DFT results

compound	symmetry	case	functional	remark	result
monoclinic CsSbSe2(100) slab	P21/c	outermost layer CsSe, subsurface Se	r²SCAN+rVV10	-	outer atoms move out from slab middle (Se) 0.13 Å; outer atoms move out from slab middle (Cs) -0.14 Å
Ag2BeGeS4	I-4	Er on Ag's site, site 2c at 0 0.5 0.25	HSE06	further charges may be stable; 4f levels left out	transition level above valence band (+2/0) 1.68 eV; transition level below conduction band (+2/0) 0.98 eV
monoclinic Ca4Ir8As7(10-1) slab	P21/m	outermost layer a half layer of As, subsurface Ir, Ir, Ca, Ir, As, 2 As and CaIr	r²SCAN	-	work function 4.36 eV
orthorhombic CoNi2(001) slab	Immm	outermost layer Ni, subsurface Co	r²SCAN	-	surface energy 2.56 J/m2
orthorhombic ordered GeSe0.5S0.5	Pmc21	neutral missing selenium atom (V(Se)), Se-rich	r²SCAN+rVV10	-	formation energy 2.37 eV
monoclinic Ca5(BO3)3F	Cm	missing boron atom (V(B)), site 2a at 0.35 0 0.68	r²SCAN with HSE06 band edges	-	emission width at 300 K (hole capture at charge -2) 0.96 eV
monoclinic CaSb10O10S6	C2/c	tellurium substituting for antimony (Te(Sb)), site 8f at 0.23 0.41 0.13	HSE06	The perfect crystal gains by a distortion that a defect or a carrier set off in another calculation, so it is probably unstable at 0 K, and these numbers are for the undistorted form	transition level above valence band (+1/-1) 1.21 eV; transition level below conduction band (+1/-1) 1.29 eV
monoclinic Zr4Ta2C5	C2/m	-	r²SCAN	-	volume 13.4 Å³/atom
Sr2PdSb2	C2/m	(20-1) surface, ending in Sb over Sr	r²SCAN+rVV10	-	surface energy 0.57 J/m2
CuAlSnSe4	I-4	Pr on Cu's site	HSE06	further charges may be stable; 4f levels left out	transition level above valence band (+2/0) 0.92 eV; transition level below conduction band (+2/0) 0.66 eV
AlAsO4	P3121	N on O's site, site 6c at 0.12 0.71 0.79	r²SCAN with HSE06 band edges	-	unpaired electrons (charge +1) 2; unpaired electrons (charge 0) 1; unpaired electrons (charge -1) 0.00
tetragonal BeAl2SiN4	I-42m	lithium substituting for beryllium (Li(Be)), in the growth that favours it most	r²SCAN with HSE06 band edges	further charges may be stable	formation energy with Fermi level at valence band top (charge 0) 2.14 eV; formation energy with Fermi level at valence band top (charge -1) 3.47 eV